monoclinic C5Nb6, geometry optimized at the r²SCAN level, axis convention c < a < b by HSE06 + Boltzmann transport with a constant mean free path (remark: the same calculation in r2SCAN missed its lab check) => apparent carrier concentration from the magnitude of the mean Hall coefficient at 295 K 2.12 ×10²² cm⁻³, μ_H/λ at 295 K (mean free path λ in nm) 1.77 cm2/V·s
hexagonal AsNb3Te3 (#176), structure optimized with r2SCAN by r2SCAN + Boltzmann transport with a constant mean free path (remark: this method missed its lab check; so anisotropic that a polycrystal's value can lie far from the mean) => apparent carrier concentration from the magnitude of the mean Hall coefficient at 295 K 0.394 ×10²² cm⁻³, μ_H/λ at 295 K (mean free path λ in nm) 3.07 cm2/V·s
hexagonal PSb3Zr5 (#193), structure optimized with r2SCAN by PBEsol + Boltzmann transport with a constant mean free path (remark: the same calculation in r2SCAN missed its lab check) => apparent carrier concentration from the magnitude of the mean Hall coefficient at 295 K 0.950 ×10²² cm⁻³, μ_H/λ at 295 K (mean free path λ in nm) 3.44 cm2/V·s
hexagonal In3Rh2Ti3 (#189), structure optimized with r2SCAN by r2SCAN + Boltzmann transport with a constant mean free path (remark: this method missed its lab check; so anisotropic that a polycrystal's value can lie far from the mean) => apparent carrier concentration from the magnitude of the mean Hall coefficient at 295 K 0.634 ×10²² cm⁻³, μ_H/λ at 295 K (mean free path λ in nm) 3.55 cm2/V·s
tetragonal Ga3Re (#136), structure optimized with r2SCAN by r2SCAN+SOC + Boltzmann transport with a constant mean free path (remark: the same calculation in r2SCAN missed its lab check) => apparent carrier concentration from the magnitude of the mean Hall coefficient at 295 K 1.25 ×10²² cm⁻³, μ_H/λ at 295 K (mean free path λ in nm) 1.23 cm2/V·s
tetragonal Hf2Zn (#139), structure optimized with r2SCAN by PBEsol + Boltzmann transport with a constant mean free path (remark: the same calculation in r2SCAN missed its lab check) => apparent carrier concentration from the magnitude of the mean Hall coefficient at 295 K 1.95 ×10²² cm⁻³, μ_H/λ at 295 K (mean free path λ in nm) 2.57 cm2/V·s
L12 NbRu3 (Pm-3m), r2SCAN structure by PBEsol + Boltzmann transport with a constant mean free path (remark: the same calculation in r2SCAN missed its lab check) => apparent carrier concentration from the magnitude of the mean Hall coefficient at 295 K 7.91 ×10²² cm⁻³, μ_H/λ at 295 K (mean free path λ in nm) 1.63 cm2/V·s
tetragonal In5LaRh (#123), structure optimized with r2SCAN by HSE06 + Boltzmann transport with a constant mean free path (remark: the same calculation in r2SCAN missed its lab check) => apparent carrier concentration from the magnitude of the mean Hall coefficient at 295 K 3.80 ×10²² cm⁻³, μ_H/λ at 295 K (mean free path λ in nm) 0.856 cm2/V·s
cubic NbO3Sr, structure optimized with r2SCAN by HSE06 + Boltzmann transport with a constant mean free path (remark: the same calculation in r2SCAN missed its lab check) => apparent carrier concentration from the magnitude of the mean Hall coefficient at 295 K 2.02 ×10²² cm⁻³, μ_H/λ at 295 K (mean free path λ in nm) 2.09 cm2/V·s
hcp Re (P63/mmc), r2SCAN structure by LAK + Boltzmann transport with a constant mean free path (remark: the same calculation in r2SCAN missed its lab check; the lattice has imaginary phonons at 295 K in one or more functionals) => apparent carrier concentration from the magnitude of the mean Hall coefficient at 295 K 12.0 ×10²² cm⁻³, μ_H/λ at 295 K (mean free path λ in nm) 0.807 cm2/V·s
Rh3Se8 (R-3), r2SCAN structure by PBEsol + Boltzmann transport with a constant mean free path (remark: the same calculation in r2SCAN missed its lab check; so anisotropic that a polycrystal's value can lie far from the mean) => apparent carrier concentration from the magnitude of the mean Hall coefficient at 295 K 0.413 ×10²² cm⁻³, μ_H/λ at 295 K (mean free path λ in nm) 4.23 cm2/V·s
MnP-type NiSi, r²SCAN geometry, b < a < c setting by r2SCAN + Boltzmann transport with a constant mean free path (remark: this method missed its lab check) => apparent carrier concentration from the magnitude of the mean Hall coefficient at 295 K 7.14 ×10²² cm⁻³, μ_H/λ at 295 K (mean free path λ in nm) 0.697 cm2/V·s